Task: estimate the r2SCAN result for AmCm(PO4)2 (space group I-4m2).
Answer: Am local moment -5.49 μB and Cm magnetic moment 6.49 μB

Q: What does r2SCAN give for NaGdF4 (space group I41/amd)?
A: The Gd local moment is 6.88 μB.

Task: estimate the r2SCAN result for HfFeIr (space group Imma).
Answer: Hf local moment -0.20 μB, Fe local moment 2.76 μB and Ir local moment 0.27 μB

Q: What does r2SCAN give for Ba3Th2PuN6 (space group C2/m)?
A: The Pu local moment is 3.73 μB.

Q: What does r2SCAN+U give for NbV2O7 (space group Pa-3)?
A: The Nb local moment is 0.14 μB and the V local moment is 0.34 μB.

Task: estimate the r2SCAN result for NiPdAg (space group P4/nmm).
Answer: Ni local moment 0.89 μB and Pd local moment 0.16 μB

Q: What does r2SCAN give for EuMgF4 (space group Cmcm)?
A: The Eu local moment is 6.80 μB.

Task: estimate the r2SCAN+U+rVV10 result for FeP5O15 (space group P21/m).
Answer: Fe local moment 4.09 μB

Q: What does r2SCAN give for Y6RuO12 (space group R-3)?
A: The Ru local moment is 1.10 μB.

Q: What does r2SCAN+U give for LiCuCrF6 (space group C2/c)?
A: The Cu local moment is -0.78 μB and the Cr local moment is 2.35 μB.

Task: estimate the r2SCAN+U result for KPuSn2F8 (space group P-1).
Answer: Pu local moment 4.33 μB

Task: estimate the r2SCAN result for CeBe13 (space group Fm-3c).
Answer: Ce local moment 0.69 μB

Task: estimate the r2SCAN+U result for KNpSnCl6 (space group P-31c).
Answer: Np local moment 3.71 μB

Task: estimate the r2SCAN result for Ca3YNi8 (space group R3m).
Answer: Y local moment -0.03 μB

Task: estimate the r2SCAN result for ThAm2O6 (space group P-3m1).
Answer: Am local moment 4.86 μB

Task: estimate the r2SCAN result for CrFe4Co (space group P4/mmm).
Answer: Cr local moment -1.15 μB and Co local moment 1.96 μB